Computed values

bare AlN(10-10), surface Al atom (bonded to 3 N, and to As of the adsorbate; level with the adsorbate-free surface's top heavy atom; one of 2 alike) beside reacted AsH3 (split into AsH2 (on Al) and H (on N)), coverage 1.08 per nm²; PBEsol ΔSCF on r2SCAN+rVV10 geometries (remark: its lab check passed, but had no case like this; other products may be lower); ΔEB(Al 2p3/2) relative to the substrate line 0.22 eV
splitting of Si(OH)F₂–CH₃ (a cluster mimicking low-k organosilica) at the Si–C bond by NH₂O⁻ under aqueous conditions, microsolvated by 3 extra waters, 1 mol/L etchant, associative route; r2SCAN-D4/SMD//B3LYP-D4 (remark: this method missed its lab check); G_rel of the reactant complex (RC) at 25 °C, with the infinitely separated reactants set to zero -26.3 kJ/mol; Gibbs energy of the first transition state relative to the separated reactants (2 Si-O bonds form and H transfer, 25 °C) 68.1 kJ/mol; Gibbs free energy of the intermediate (adduct) relative to the separated reactants at 25 °C 25.8 kJ/mol; ΔG‡(TS2) with respect to the separated reactants for Si–C scission with H transfer at 25 °C 78.1 kJ/mol; Gibbs free energy of the product complex relative to the separated reactants at 25 °C -124.2 kJ/mol
N replacing O near the interface of an amorphous Al₂O₃ layer on amorphous InGaZnO₄, z = 1.8 Å into a-InGaZnO₄ (z = 0 at interface 2), bonding neighbors: 2 In, 2 Zn; HSE (remark: one site in one model); integrated spin density in charge state +3 0.00 Bohr magnetons; length of the shortest bond formed by the N atom, with O, charge state +3 1.399 Å; Q(N) from IAO analysis, charge state +3 -0.41 e
single Mg adatom on uncoated TaC(100); transition-state theory on rev-vdW-DF2 with r2SCAN+rVV10's prefactor (remark: the same calculation in r2SCAN+rVV10 missed its lab check on barriers); hop frequency per pathway in the easiest direction at 25 °C 1.5e+09 s⁻¹; hop frequency per pathway in the easiest direction at 100 °C 6.6e+09 s⁻¹; hop frequency per pathway in the easiest direction at 250 °C 3.5e+10 s⁻¹; hop frequency per pathway in the easiest direction at 400 °C 8.9e+10 s⁻¹
zinc-blende gallium arsenide, Au_Ga center, charge 0, spin 1, about C3v symmetry, nucleus: As with 4 Ga at 2.45 to 2.47 Å, 6.19 Å from the atom with the most spin, mean of 6 alike; HSE (remark: the ground state is unsure; sensitive to the k-mesh; the isotropic part lacks core polarization; in a test radical the isotropic part was over 25% off the all-electron value); ⁷⁵As isotropic hyperfine coupling constant a_iso 11.5 MHz; ⁷⁵As anisotropic hyperfine constant b (A∥ = a + 2b) 8.42 MHz
Si2N2O [Cmc21], Fe on Si's site, net spin 4 μB at charge 0 and 5 μB at charge -1; HSE (remark: such barriers missed their lab check, and real ones can be far lower); Eb (Marcus), hole capture, q = -1 0.03 eV
a-InZnO (In:Zn = 1:1), O atom (bonded to 2 In and 2 Zn; 2.97 Å from the defect) at an O vacancy (charge 0; the missing O was bonded to 1 In and 2 Zn; nearest metals In at 1.2 Å, Zn at 1.8 Å, Zn at 1.8 Å, In at 3.4 Å and Zn at 3.5 Å); r²SCAN (remark: such values missed their lab check; a learned potential made the glass; the sign means little, as η is near 1); ¹⁷O NMR quadrupolar coupling parameter C_Q 1.99 MHz; electric field gradient asymmetry parameter 0.92
the reaction CC(O)CC(CF2)O* → CCCC(CF2)O* + O* on Al/Cu-terminated η2-CuAl(001) (axes b < c < a); optB88-vdW//rev-vdW-DF2 (remark: not checked against measurements); energy change of the surface reaction, each species adsorbed on its own -0.92 eV
single scandium atom substituted into the molybdenum lattice 4.6 Å beneath the (100) face; RPBE on rescaled rev-vdW-DF2 geometries (remark: the same calculation in rev-vdW-DF2 missed its lab check on pure metals); ΔE_sub (Sc from Sc(s), Mo to Mo(s)) 0.49 eV
wurtzite gallium nitride, Li_Ga–Sn_Ga center, charge -1, atom: N with 2 Ga at 1.90 Å, 1 Sn at 1.99 Å and 1 Li at 2.05 Å, 2.0 Å from the defect; PBEsol ΔSCF on r2SCAN geometries (remark: such values missed their lab check); N 1s core-level shift relative to the perfect crystal -0.88 eV
GaN(0001)–HfO₂ interface structure, N dangling bond (backed by three Ga) (charge 0; spin moment 1 μB; 1.2 Å into the GaN from the interface at the N face (000-1) of GaN; nearest its centre are N at 0.0 Å, Ga at 1.9 Å and Ga at 2.0 Å) in a stack; PBEsol on HSE06 geometries (remark: atoms' shifts narrowly missed their lab check; one small model of the interface); initial-state Ga 2p BE with the defect minus that without it, for one atom 3.0 Å from the defect center 0.01 eV; initial-state Hf 4f BE with the defect minus that without it, for one atom 3.1 Å from the defect center -0.06 eV; initial-state N 1s BE with the defect minus that without it, for one atom 3.1 Å from the defect center -0.02 eV; mean initial-state N 1s core-electron binding energy shift (ΔCEBE) induced by the defect on 5 atoms lying 3.2 Å from its centre -0.03 eV; mean initial-state O 1s core-electron binding energy shift (ΔCEBE) induced by the defect on 2 atoms lying 3.2 Å from its centre -0.07 eV
a-InZnO (In:Zn = 2:1), O atom (bonded to 4 In; 3.17 Å from the defect) at interstitial H (charge +1; as a hydroxyl; nearest metals In at 2.6 Å, In at 2.7 Å, In at 2.8 Å, In at 2.9 Å and In at 3.0 Å); r²SCAN (remark: such values missed their lab check; a learned potential made the glass); ¹⁷O NMR quadrupolar coupling parameter C_Q -2.36 MHz; electric field gradient asymmetry parameter 0.52
splitting of SiH₃SiH₂SiH₂* into SiH₃SiH₂* + SiH₂* on the mixed cobalt/silicon-terminated CoSi₂(110) surface; optB88-vdW//rev-vdW-DF2 (remark: not checked against measurements; a bond is so stretched that an adsorbate may be little more than its pieces); energy change of the surface reaction, each species adsorbed on its own -0.42 eV
silicon-rich a-SiN:H ([H] = 13 at.%, cell composition Si₅₂N₅₆H₁₆), reaction Si-N + HCl → Si-Cl + H-N of one molecule with one Si-N bond, representative scissile bond of 1.71 Å, attacked Si center 4-fold coordinated by N, departing N 3-fold by Si, angled 105° and 117° from that bond; PBE0-D3(BJ) on r2SCAN+rVV10 geometries (remark: barely checked against measurements; the glass is a bond-switching model; probably about 0.2 eV too low, to judge by coupled cluster on molecules; the attacked bond doesn't fully break); ETS (vs. free gas + empty glass) 2.04 eV; ETS − E(lowest state of the molecule beside the bond) 2.25 eV
α-alumina [R3̄c, no. 167], Y_Al–V_O center, spin magnetic moments of 1 and 0 μB in charge states +1 and 0, respectively; DD-r2SCAN; mass-weighted lattice relaxation ΔQ between the +1 and 0 charge states 1.60 amu^½ Å; largest atomic displacement between the +1 and 0 charge states 0.18 Å
a single Ni adatom on Al(110); r2SCAN+rVV10 (remark: this method missed its lab check on barriers; the adatom is metastable, as it's lower once it enters or rearranges the surface); adatom migration barrier for hopping in the most favourable direction 0.695 eV; adatom migration barrier for hopping in the second most favorable direction 1.568 eV; barrier for replacement of a surface-layer atom by the adatom (exchange process) 0.532 eV
β-Si₃N₄(0001) with a mixed termination of 6.0 NH₂ nm⁻² and 6.0 NH nm⁻², etch step (*N)TiF3 + HCl(g) → *NH + TiClF3(g) (HCl breaking the last Ti-N back bond; once the site has reacted with 2 HF; Ti in place of the reacting Si atom; the site also has a dative bond to *NH; the site also has a dative bond to *NH2), periodic slab with a lateral area of 1.50 nm²; HSE06-D3(BJ)//r2SCAN+rVV10 (remark: r2SCAN+rVV10 missed its lab check on barriers; a higher saddle may lie on the way; a lower path may exist; a proton is already shared or passed in the adsorbed state; the reference surface relaxed to a lower form); activation barrier relative to the adsorbed reactants 4.33 eV
reaction SiF* → F* + Si* on Si-terminated tetragonal WSi2(112) precovered with 4.8 Cl per nm², simulation cell of 1.24 nm² in the surface plane; RPBE//rev-vdW-DF2; intrinsic activation energy of the surface step, from the adsorbed reactant 1.57 eV; ΔETS relative to the clean surface (gas-phase reference for both) 0.86 eV
bare, unpassivated (100) TiN, C atom (in C9H21O3Ti; bonded to 3 H and C; one of 6 alike) of the adsorbed product of the step Ti(OiPr)4 → Ti(OiPr)3* + OiPr*, θ = 0.86 nm⁻²; RPBE ΔSCF on r2SCAN+rVV10 geometries (remark: not checked against measurements; not fully relaxed in its magnetic state; the product may have lower forms; the hole is probably overscreened in this small cell); core-level C 1s binding-energy shift (relative to C bonded to 3 H and C in gaseous Ti(OiPr)4, after adding the adsorbate-free surface's work function) -1.36 eV
Hf [P63/mmc], (11-20) surface, 16.0 Å slab, relaxed in the 1×1 cell, cut between atomic planes 1.60 Å apart, for the outermost Hf atom; r²SCAN (remark: r2SCAN probably overstates the clean faces' magnetism); z − z_bulk (z along the outward surface normal) -0.15 Å; lateral displacement relative to the bulk-terminated position 0.14 Å; q_Bader -0.31 e; minimum Hf-Hf distance 2.986 Å
amorphous HfAl₂O₅ network, reaction Hf-O + NH3 → Hf-NH2 + H-O of one molecule with one Hf-O bond, at one Hf–O–Hf linkage of 139°, 1.96 Å breaking bond selected for a low-energy final state, target Hf bonded to 6 O, leaving O to 2 Hf; r2SCAN on r2SCAN+rVV10 geometries (remark: barely checked against measurements; a learned potential made the glass; other bonds change too; probably about 0.2 eV too low, to judge by coupled cluster on molecules; the search is unsure in glasses with a metal; includes the molecule's move from another atom, where it may react more easily; leaves out any barrier to the bond's final parting); ETS − E(lowest state of the molecule beside the bond) 1.01 eV
interstitial H near the interface of amorphous Al2O3 on amorphous Si3N4, 2.4 Å into the amorphous Si3N4 from interface 2, bonded to 1 N at charge +1, bonded to 1 Si at charge -1; HSE (remark: one site in one model; a metastable level; not converged with the cell's size; its depth differs with its charge; this method missed its lab check; includes rebonding); 1D configuration coordinate offset ΔQ, charge states +1/0 9.5 amu^½ Å
O-site vacancy in the amorphous phase of SnO₂, EF at the CBM, referenced to ½O₂; HSE06 (relaxed in HSE06) (remark: a learned potential made the glass; not checked against measurements; some of its traps are shallow in r2SCAN, and may ionise in a larger cell; at some sites another trap is over 1 eV lower); standard deviation of the site-dependent formation energy for the charge state q = 0 0.97 eV
ZnO(101̄0) (wurtzite, clean surface), surface Zn atom (bonded to 3 O, and to O of the adsorbate; level with the adsorbate-free surface's top heavy atom; one of 2 alike) beside reacted hexafluoroacetylacetone (enol) (split into C5HF6O2 (on Zn) and H (on O)), θ = 0.75 nm⁻²; r2SCAN ΔSCF on r2SCAN+rVV10 geometries (remark: its lab check passed, but had no case like this; other products may be lower); ΔEB(Zn 2p3/2) relative to the substrate line 0.22 eV; Zn 2p3/2 initial-state shift vs. the substrate line 0.06 eV; final-state term of ΔEB(Zn 2p3/2) relative to the substrate peak 0.16 eV